Simulation summary

| compound | space group | case | functional | remark | result |
|---|---|---|---|---|---|
| Ti2PdZn | P4/mmm | -1% biaxial strain in the (001) plane | PBEsol | - | volume per atom 15.1 Å3/atom |
| Pb2TiNbO6 | No. 123 | - | LDA | - | calculated band gap Eg 0.00 eV |
| 4H-Cu | No. 194 | - | r2SCAN | - | total DOS at the Fermi energy 0.291 states/eV per atom; avg. Fermi velocity vF 10.23 10⁵ m/s |
| SnSiO4 | Cmmm | +1% uniaxial strain along [100], other dimensions held | rigid-ion Morse (force field) | - | energy relative to the unstrained structure 1.452 meV/atom; uniaxial tensile stress (negative in compression) 4.564 GPa |
| ZrNbCN | No. 160 | - | r2SCAN | - | mean density of states in a window of roughly ±0.2 eV centred on EF 0.327 states/eV per atom; avg. Fermi velocity vF 6.703 10⁵ m/s |
| IrAgCuAl9 | No. 99 | biaxially strained by +2.25% in the (001) plane | PBE | - | mean density of states in a window of roughly ±0.4 eV centred on EF 0.353 states/eV per atom; average of the two in-plane principal stresses (tension taken as positive) 3.562 GPa |
| Ta2W3Ge2Si8 | No. 42 | biaxially strained by +3% in the (001) plane | PBEsol | - | volume per atom 14.8 Å3/atom |
| Co3Ni5Ge2Si2 | P3m1 | - | PBE | - | mean density of states in a window of roughly ±0.4 eV centred on EF 0.685 states/eV per atom |
| Na3NbSe4 | No. 217 | - | PBE | doubtful | average ε∞ 6.215; zero-frequency electronic refractive index (directional average) 2.493 |
| GaAlPAs | R3m | +1% biaxial strain in the (11-20) plane | PBEsol | - | out-of-plane strain ε⊥ for the (11-20) orientation -0.573 % |
| MgCd2CuO4 | No. 38 | - | LDA | - | magnetization M 0.00 μB/atom |
| Sc2Hf3C4P | No. 160 | - | PBEsol | - | volume per atom 13.3 Å3/atom |